First-principles data

CdZnSSe (P3m1)
functional: DFT-PBE
cell length a: 4.107 Å
c: 13.58 Å